Simulation summary

monoclinic La₂SiO₅ (102) surface, terminated by 2 O, with O beneath, from the bulk band edges by r2SCAN meta-GGA -> electron affinity 1.30 eV
antiperovskite Cu₃PdN (111) surface, terminated by half a plane of N, with PdCu₃ beneath by r2SCAN meta-GGA -> specific surface energy 1.60 J/m^2